Calculated properties

PBEsol run on Ca3Pb6BiSb2 (C2/m, no. 12) finished: θD from elastic constants = 146.7 K
r2SCAN run on Ga2Al3As4Sb (R3m) finished: theoretical bandgap energy = 0.62 eV
LDA run on ScRh2NiB (P4/mmm, no. 123) finished: volume = 12.5 A^3/atom
PBEsol run on Ca3Al2GaSi2NbO14 (C2, no. 5) finished: Hill-averaged shear modulus GH = 41.89 GPa, Young's modulus (Voigt–Reuss–Hill average) = 111.3 GPa, max. Γ phonon freq. (computed cell) = 973.2 cm-1, energy of mixing ΔE_mix (reference states: Ca3Al3Si2NbO14 and Ca3Ga3Si2NbO14, both in space group P321) = 0.448 meV atom⁻¹, Poisson's ratio (Hill) = 0.328, longitudinal wave speed cL in a polycrystal = 6.620 km/s